Simulation summary

formula  space group  case  theory  remark  result
hydrolytic cleavage of the silicon–oxygen bond of the SiO2 model compound Si(OSiH3)F2-OSiH3 by H3O⁺ in aqueous acid  -  +1 explicit H2O, [etchant] = 1 M, associative route  DLPNO-CCSD(T)/CBS//B3LYP-D4 plus ωB97M-V/SMD solvation  this method missed its lab check; the change with temperature is unreliable; with so few waters the barrier may be far off  log10 of the pseudo-first-order Eyring rate constant per bond in s⁻¹ at 80 °C and 1 mol/L etchant -5.0; log10 of the pseudo-first-order Eyring rate constant per bond in s⁻¹ at 160 °C and 1 mol/L etchant -3.3
HZO  Pc, #7  La_Hf-V_O pair, ordered alloy, ground-state structure in each charge state  HSE06 hybrid DFT  the supercell may bias an open shell's anisotropy; not checked against measurements  change in defect formation energy at -1.5% volumetric strain under hydrostatic deformation, charge state 0 182 meV; change in defect formation energy at +1.5% volumetric strain under hydrostatic deformation, charge state 0 -184 meV; formation enthalpy change of the defect in charge state 0 with -2% equibiaxial strain in the (001) plane 279 meV; formation enthalpy change of the defect in charge state 0 with +2% equibiaxial strain in the (001) plane -310 meV; formation energy relative to the unstrained crystal at -1% strain under [100] uniaxial stress, defect charge 0 52 meV; formation energy relative to the unstrained crystal at +1% strain under [100] uniaxial stress, defect charge 0 -54 meV
amorphous InGaZnO4 (cooled at 270 K/ps)  -  In atom (bonded to 5 O; 3.38 Å from the defect) at interstitial H (charge +1; as a hydroxyl; nearest metals Ga at 2.4 Å, Zn at 2.5 Å, Ga at 3.2 Å, Ga at 3.3 Å and In at 3.4 Å)  r2SCAN meta-GGA  not checked against measurements; a learned potential made the glass; without the cell's charged background, about 0.2 eV higher per unit of positive charge; with the core hole its sign may differ  In 1s binding energy shift in the initial-state approximation, relative to the In mean in the pristine film 0.23 eV; initial-state In 1s core-level shift (CLS) from the same atom's binding energy in the pristine structure 0.01 eV
cubic scandium oxide  -  Mg_Sc, 6-coordinate Sc site, mean Sc–O bond length 2.12 Å, spin-only moments 1 μB (charge 0) and 0 μB (charge -1), charge -1 in a higher-lying local minimum  HSE06 hybrid DFT  the same atoms are lower as another defect; such values missed their lab check  1D effective phonon energy ħΩ, charge 0, 0/-1 CCD 40 meV; ΔE_rel at q = -1, initial geometry q = 0 1.36 eV; Huang–Rhys factor for lattice relaxation after the charge-state change 0 → -1, evaluated in charge state -1 27; 1D effective phonon energy ħΩ, charge -1, 0/-1 CCD 46 meV; emission linewidth at 0 K for electron capture by the 0 charge state 0.64 eV
zinc-blende ZnS  F-43m  Ge on Zn's site, charge +2  r2SCAN meta-GGA  such values missed their lab check, which had only other elements  S 2p binding-energy shift from the defect-free crystal in the initial-state approximation (average of 4 atoms 2.3 Å from the defect center) 1.74 eV; Zn 2p binding-energy shift from the defect-free crystal in the initial-state approximation (average of 12 atoms 3.9 Å from the defect center) 0.89 eV
IrCl(CO)3 adsorbed on Al/Ir-terminated IrAl(110) precovered with 3.9 Al per nm²  -  1.02 nm² cell  rev-vdW-DF2  this method missed its lab check on clean surfaces; an adsorbed state may be short-lived; it may split as it lands  adsorption energy E_ads (negative = bound) -2.91 eV
amorphous SiO2 on amorphous InGaZnO4  -  Ga atom (bonded to 4 O at 1.80 to 1.88 Å; bonded to the added O; 2.9 Å into the amorphous InGaZnO4 from the interface) at interstitial O (charge 0; 1.7 Å into the amorphous InGaZnO4 from the interface) in a stack  HSE06 hybrid DFT  one small model of the interface  ground-state IAO charge of Ga 1.06 e
Li atom at an interstitial site inside a suspended 2H-MoTe2 monolayer  -  -  dielectric-dependent range-separated hybrid r2SCAN  the same atoms are lower as another defect; a charge is only barely stable; such values missed their lab check  donor level (+1/0) above Ev 0.11 eV; donor level (+1/0) below Ec 1.79 eV; position of the +1/0 defect transition level relative to E_vac -5.29 eV
gaseous AlBr3(thf)  -  name: tribromo(tetrahydrofuran)aluminium  binary-encounter-Bethe (BEB) theory on G0W0 levels//ωB97X-D3(BJ)  this method missed its lab check  maximum total EI cross section 27.6 Å²
Cl-exchanged α-quartz SiO2(0001) (9.7 geminal silanols per nm², 6.3 OH→Cl exchanges per nm²)  -  one impact of a neutral 50 eV Ar atom, normal incidence, aimed 0.1 Å from the highest Si atom, on a line passing 1.97 Å from Cl 2.7 Å above the top and 1.32 Å from H 1.7 Å above the top, slab at 0 K  r2SCAN meta-GGA  not checked against measurements; a longer run might end differently; one trajectory, not a mean  energy of the relaxed post-impact slab and all outgoing species at rest, relative to the initial slab plus the isolated projectile 3.44 eV
amorphous 1:1:2 indium-gallium-zinc oxide  -  O atom (bonded to 1 Ga and 3 Zn; 3.41 Å from the defect) at an O vacancy holding one H (charge -1; as H on metal; the missing O was bonded to 2 Ga and 1 Zn; nearest metals Ga at 1.5 Å, Ga at 1.7 Å, Zn at 2.1 Å, Zn at 3.2 Å and Zn at 3.4 Å)  r2SCAN meta-GGA  such values missed their lab check; a learned potential made the glass; metals trap two of the electrons, and in HSE06 such forms are almost never as stable as charge +1  electric quadrupole coupling constant C_Q of the O-17 nucleus -2.11 MHz; asymmetry ηQ of the quadrupole coupling tensor 0.61
regular O atom near the interface of Al2O3 on cation-terminated In0.5Ga0.5As(001)  -  0.5 Å into the amorphous Al2O3 from interface 1, the upper cation-terminated (001) face of In0.5Ga0.5As against Al2O3, total charge +1, reaction: H in a bond of the channel → H on the interface's O  r2SCAN + harmonic transition-state theory  one path at one site in one model; the bonds that change differ from those named; the products have a lower arrangement; only H's modes are counted; no tunnelling; not checked against measurements  hydrogen/deuterium rate ratio of the back reaction at 125 °C 4.4; hydrogen/deuterium rate ratio of the back reaction at 400 °C 2.4
amorphous TeO2 with one added Rh atom  -  +3 charge state, Fermi level at the middle of the gap, averaged over supercells using the most stable site in each  r2SCAN+rVV10 on r2SCAN geometries  not checked against measurements; a learned potential made the glass  solution energy relative to bulk Rh 1.59 eV; solution energy referenced to the isolated Rh atom -4.20 eV
gaseous TaCl5(CO)  -  name: carbonylpentachlorotantalum  binary-encounter-Bethe (BEB) theory on G0W0 levels//ωB97X-D3(BJ)  not checked against measurements  maximum total EI cross section 24.0 Å²; incident electron energy at maximum ionization cross section 71 eV
dissociation of adsorbed Al(C2H5)3F into Al(C2H5)3* and F* on Al-terminated ZrAl3(110) (D0₂₃ structure)  -  -  rev-vdW-DF2  further bonds break past the saddle  r(Al···F) of the scissile bond in the transition structure 3.18 angstrom; imaginary frequency of the transition state (magnitude, rigid slab) 40 1/cm; Q_ads^TS (Bader, net) -1.06 e; ΔZPE‡ (forward) -0.03 eV
CH3N(CH3)CH2CH2N on the mixed cobalt/silicon-terminated CoSi2 (110) surface  -  -  r2SCAN+rVV10//rev-vdW-DF2  the same calculation in rev-vdW-DF2 missed its lab check  ΔEf (vs. CH4(g), NH3(g), H2(g)) 2.69 eV